With DFT (r2SCAN), we obtain for PuOBr (space group P4/nmm) a second-order elastic constant C11 of 122 GPa, a second-order elastic constant C12 of 33.3 GPa, a second-order elastic constant C13 of 16.3 GPa, a second-order elastic constant C33 of 14.8 GPa, a second-order elastic constant C44 of 17.2 GPa and a second-order elastic constant C66 of 45.1 GPa. Calculations on ZnB₄O₇ (space group Cmcm) with hybrid DFT (HSE06) yield a calculated band gap of 7.74 eV. With r2SCAN+U, we obtain for CoIrF₆ (space group R-3) a second-order elastic constant C11 of 62.8 GPa, a second-order elastic constant C12 of 8.0 GPa, a second-order elastic constant C13 of 35.1 GPa, a second-order elastic constant C33 of 81.9 GPa, a second-order elastic constant C44 of 43.8 GPa and a second-order elastic constant C14 of -20.3 GPa. Calculations on Ba2Au6SnSb (space group C2/m) with DFT (r2SCAN) yield a density of states at the Fermi energy of 0.36 per eV per atom. With r2SCAN+rVV10, we obtain for La₆As₃Te₂Se (space group C2/m) an atomic volume of 30.6 Å³/atom. With r2SCAN+U, we obtain for Mg2Ni(SeO3)2Cl2 (space group C2/m) a total magnetic moment per atom of 0.00 μB per atom. Calculations on TaCo₂Zn (space group Fm-3m) with DFT (r2SCAN) yield a N(EF) including spin-orbit coupling of 0.28 per eV per atom and a cohesive energy with SOC of 4.78 eV/atom. With r2SCAN+rVV10 shifted to the HSE06 gap, we obtain for Ba₂AuP₃ (space group P2₁/c) an index of refraction at 44° to the a-axis for a wavelength of 589 nm of 2.56, a RI at 589 nm (42° from the c axis) of 3.92 and a refractive index nb at 589 nm of 4.92. With DFT (r2SCAN), we obtain for Li₅BiS₄ (space group Immm) a dNN(Li–S) of 2.44 Å and a dNN(Bi–S) of 2.79 Å. With hybrid DFT (HSE06), we obtain for KPb₂CeSe₄ (space group P2/m) a calculated band gap of 1.83 eV. Calculations on hcp Au (space group P6₃/mmc) with DFT (r2SCAN) yield a product of resistivity and electron mean free path along the least favourable axis of 8.81 ×10⁻¹⁶ Ω m². With r2SCAN+rVV10, we obtain for K₃Cr₂VTe₆ (space group C2/m) a Cr magnetic moment of 3.24 Bohr magnetons and a V magnetic moment of 2.16 Bohr magnetons.